{"formula": "amorphous InGaZnO₄ (a-InGaZnO₄)", "case": "O atom (bonded to 2 In, 1 Ga and 1 Zn at 1.86 to 2.20 Å), defect-free, quenched sample 7", "xc": "r²SCAN with semicore states", "remark": "such values missed their lab check; a learned potential made the glass", "¹⁷O quadrupolar coupling constant C_Q [MHz]": -2.95}
{"formula": "MgO", "case": "interstitial H atom next to an interstitial H atom, charge +1, spin 1/2, about D2h symmetry, nucleus: Mg with 2 H at 1.91 Å and 4 O at 1.95 to 2.07 Å, 2.51 Å from the atom with the most spin, mean of 2 alike", "xc": "DFT-HSE06", "remark": "this charge is never the stable one", "²⁵Mg quadrupolar coupling constant C_Q [MHz]": 3.60, "nuclear quadrupole coupling asymmetry η": 0.68, "atomic spin population (Voronoi partitioning) [electrons]": 0.022, "local s-channel spin population (PAW-sphere projection) [electrons]": 0.008, "local p-channel spin population (PAW-sphere projection) [electrons]": 0.009, "atomic d spin population ρ_d (PAW sphere) [electrons]": 0.005}
{"formula": "zircon-type HfSiO₄", "case": "substitutional B impurity at the Si site, in its lowest form at each charge", "xc": "DFT-HSE06", "remark": "the supercell may bias an open shell's anisotropy; not checked against measurements", "formation energy change ΔE_form of the defect in charge state 0 for a -1.5% hydrostatic change in cell volume [meV]": -127, "formation energy change ΔE_form of the defect in charge state 0 for a +1.5% hydrostatic change in cell volume [meV]": 117, "ΔE_form (-2% biaxial strain, (001) plane, q = 0) [meV]": -131, "ΔE_form (+2% biaxial strain, (001) plane, q = 0) [meV]": 53, "E_form(ε = -1%) − E_form(ε = 0), uniaxial σ ∥ [100], q = 0, lowest-energy orientation [meV]": -59, "E_form(ε = +1%) − E_form(ε = 0), uniaxial σ ∥ [100], q = 0, lowest-energy orientation [meV]": -16}
{"formula": "substitutional defect Au_Se in an unsupported 1T-PtSe₂ sheet one monolayer thick", "xc": "DFT-HSE06", "remark": "such values missed their lab check", "ε(0/+1) − E_v [eV]": 1.01, "E_c − ε(0/+1) [eV]": 0.97, "ε(+1/0) − E_vac [eV]": -5.12, "ε(-1/0) − E_v [eV]": 1.72, "E_c − ε(-1/0) [eV]": 0.26, "ε(0/-1) − E_vac [eV]": -4.41}
{"formula": "gas-phase dissociative ionization e⁻ + IrCp(CO)(SMe2) → IrCp(SMe2)⁺ + CO + 2 e⁻", "xc": "B2GP-PLYP-D3(BJ)//ωB97X-D3(BJ)", "remark": "not checked against measurements", "thermochemical threshold at 0 K [eV]": 9.07}
{"formula": "amorphous SiO2 on β-Ga2O3(-201)", "case": "mean line of the regular Ga atoms inside the β-Ga2O3 in a stack", "xc": "r²SCAN ΔSCF on HSE06 geometries", "remark": "one small model of the interface", "difference of the Ga 2p binding energy from that of gaseous GaCl3 (the solid's counted from the valence band maximum of β-Ga2O3, and the gas's from the vacuum level) [eV]": -10.66}
{"formula": "P21/c ZrO₂ with 6.25% of the cations replaced by Y and 6.25% by Ta", "case": "stress-free, one quasi-random Zr28Y2Ta2O64 cell", "xc": "DFT (LDA)", "remark": "not checked against measurements", "shortest edge length of the pseudo-cubic unit cell [Å]": 5.091, "b_pc (a_pc ≤ b_pc ≤ c_pc) [Å]": 5.188, "pseudocubic long-axis length [Å]": 5.241}
{"formula": "OH-terminated amorphous SiO₂ (4.1 OH nm⁻²)", "case": "band of the Si-O stretch of OH bonded to Si (mixed with the motion of the slab's own bonds; 3 modes per cell) at the reacting site before the step O-H* + SiMe3Cl → O-SiMe3* + HCl, 1.5 nm² cell", "xc": "DFT-PBEsol", "remark": "such values missed their lab check in r2SCAN+rVV10; one small patch, and a learned potential made the glass", "intensity-weighted band centre (harmonic) [cm^-1]": 941}
{"formula": "reaction 3 Rh(Me-amd)(CO)2(g) + 4 SiH4(g) → Rh3Si4(s) + 3 CH3NCCH2(g) + 3 HCN(g) + 6 CO(g) + 25/2 H2(g)", "case": "Me-amd: N,N'-dimethylacetamidinate", "xc": "ωB97M-V with measured sublimation enthalpies and rev-vdW-DF2's formation energy of the solid", "remark": "this method missed its lab check", "reaction enthalpy ΔH at T = 298 K [eV]": 3.53}
{"formula": "amorphous Si3N4 with 4.3 NH2 and 4.3 NH per nm²", "case": "reaction N-H* + Mo(MeCp)(CO)2(NO) → N-Mo(CO)2(NO)* + MeCpH (Mo(MeCp)(CO)2(NO) = dicarbonyl(methylcyclopentadienyl)(nitrosyl)molybdenum), 1.16 nm² cell, gas at 10 Pa", "xc": "transition-state theory on r²SCAN+rVV10", "remark": "this method missed its lab check on sticking probabilities; its edge-sharing tetrahedra may be unusually reactive; one patch of a glass that a learned potential made; the slab has a lower form; with estimated vibrations", "log10 of the net rate per site in s⁻¹ at 150 °C, ignoring competing reactions": -9.1, "log10 of the net rate per site in s⁻¹ at 250 °C, ignoring competing reactions": -7.8, "log10 of the net rate per site in s⁻¹ at 350 °C, ignoring competing reactions": -6.9, "log10 of the net rate per site in s⁻¹ at 450 °C, ignoring competing reactions": -6.2}
{"formula": "hexagonal Ti", "sg": "#194", "case": "in tension along [0001], other stresses relaxed", "xc": "DFT-r2SCAN", "remark": "in r2SCAN the structure is unstable, or nearly so, even before it's strained", "spacing of the Ti-Ti neighbours stretched most by the load at 42.5% strain in tension [Å]": 3.655, "spacing of the Ti-Ti neighbours stretched most by the load at 45% strain in tension [Å]": 3.706, "spacing of the Ti-Ti neighbours stretched most by the load at 47.5% strain in tension [Å]": 3.758, "spacing of the Ti-Ti neighbours stretched most by the load at 50% strain in tension [Å]": 3.811}
{"formula": "C on O's site in a stack of amorphous SiO2 between Ru(0001) electrodes with 1.1 more O per nm²", "case": "1.1 Å from the electrode's outer plane at interface 1, at a site bonded to 1 Ru + 1 Si, 10.5×10¹³ per cm²", "xc": "LAK", "remark": "one site in one model; the defect moves or rebonds away from this site; only its sign was checked against measurements", "change in n-type Schottky barrier height, ΔSBH_n (positive with rising EWF) [eV]": -0.13}